DFT results

Q: What does r2SCAN+rVV10 give for Y on the Hf sublattice paired with a missing O atom at the 180° ferroelectric domain wall on (100) in polar orthorhombic (Pca2₁) HfO2 (tetragonal order retained and polar layers in registry across the DW, defect charge +1, sites (0.5, 0, 0.5) and (0.25, -0.25, 0.75) of the nonpolar reference cell, O site coordination 3, 1 pair/51 Å² of DW, DW propagation by intra-tetrahedral O displacement) (remark: not checked against measurements; depends on the cell's width)?
A: The activation energy for motion of an equal area of pristine domain wall is 0.308 eV.

Q: What does transition-state theory on r2SCAN+rVV10 (no better than guessing on published processes) give for the initial uptake of bis(ethylcyclopentadienyl)ruthenium after the inhibitor diethyl disulfide (100 Pa; a full layer wherever it stays) on bare Ru(0001) versus amorphous Si3N4 with 4.3 NH2 and 4.3 NH per nm² (precursor at 10 Pa) (remark: this method missed its lab check on sticking probabilities; first steps on ideal surfaces, not a film's selectivity; one patch of a glass that a learned potential made; the slab has a lower form; this approach missed its lab check on selectivity; uptake on Ru(0001) is rough; uptake on Si3N4 is rough)?
A: The log10 of the relative uptake rate on Ru(0001) versus Si3N4 at 150 °C is 17.1, the log10 of the relative uptake rate on Ru(0001) versus Si3N4 at 250 °C is 13.8 and the log10 of the relative uptake rate on Ru(0001) versus Si3N4 at 350 °C is 11.6.